At the DFT-HSE06 level, La3Zn2Sn2 (Immm) shows an enthalpy of formation of -0.73 eV per atom.
According to r2SCAN+D4, orthorhombic In5P4Sb (Imm2) has an enthalpy of formation of -0.32 eV per atom.